Formula & Space group & Functional & Sb-site bond length averaged over the 6 nearest neighbours [Å] \\
\hline
TaSbO5 & Pm & PBE & 1.993 \\